| Compound | Symmetry | Case | experiment | Theory | Remark | Result |
|---|---|---|---|---|---|---|
| Ta4W | R-3m | - | - | PBEsol | without LO-TO splitting | top zone-centre optical mode 175 cm-1 |
| Sc₅FeS₆ | No. 162 | - | - | rev-vdW-DF2 | not the ground state | near-Fermi-level density of states (DOS, window half-width ≈ 0.4 eV) 0.568 states/eV per atom; spin polarization near the Fermi level -26.79 %; maximum local spin moment 2.368 μB |
| ScZrNi₂ | No. 123 | at the lattice parameters of ScZrRu₂ | - | HSE06 | - | near-Fermi-level density of states (DOS, window half-width ≈ 0.2 eV) 0.668 states/eV per atom; mean Fermi velocity ⟨vF⟩ 4.934 10⁵ m/s |
| MgZrPtAg | No. 216 | - | - | optB86b-vdW | - | near-Fermi-level density of states (DOS, window half-width ≈ 0.2 eV) 0.708 states/eV per atom; mean Fermi velocity ⟨vF⟩ 4.163 10⁵ m/s |
| TiCuAl₂ | No. 123 | - | - | PBEsol | without LO-TO splitting | top zone-centre optical mode 381 cm-1 |
| Y2TeS | P63/mmc | - | - | LAK | - | near-Fermi-level density of states (DOS, window half-width ≈ 0.2 eV) 0.282 states/eV per atom |
| MgFeF₆ | No. 148 | biaxial ε∥ = +2.4%, (0001) plane | - | PBEsol | doubtful: two programs disagree under PBEsol | net magnetic moment μ 0.50 μB/atom |
| TiNiPd₂ | No. 123 | under 6 GPa | - | PBEsol | - | near-Fermi-level density of states (DOS, window half-width ≈ 0.2 eV) 0.463 states/eV per atom; mean Fermi velocity ⟨vF⟩ 2.197 10⁵ m/s |
| Ag₃TiRh₄ | No. 123 | - | - | r²SCAN | - | near-Fermi-level density of states (DOS, window half-width ≈ 0.2 eV) 1.226 states/eV per atom |
| Zr₄Fe₂Pd₂Bi₃Sb | No. 5 | at the lattice parameters of Zr₄Fe₂Ni₂Bi₃Sb | - | r2SCAN-L | - | theoretical Eg^dir 1.087 eV |
| Ga₂B₃P₅ | No. 44 | - | - | SCAN0 | - | theoretical Eg^dir 1.730 eV |
| Zn₄S₂SeTe | No. 6 | - | - | LDA | - | E_f -0.71 eV atom⁻¹ |
| Ti₂BTe | No. 166 | - | - | LDA | - | cell volume per atom 15.4 Å3/atom |
| PSCl | No. 156 | - | - | r2SCAN+D3(BJ) | doubtful | conduction-band effective mass 0.86 mₑ |
| rocksalt SrO | - | uniaxially strained by -1.6% along [111] | unstrained SrO (rock-salt, Fm-3m): band gap 5.9 eV | HSE06 | - | theoretical band gap 4.76 eV |
| CdHgZn₂Te₄ | No. 8 | uniaxially strained by +2% along [100] | - | PET-OMat-S (machine-learned potential) | - | cell volume per atom 33.2 Å3/atom |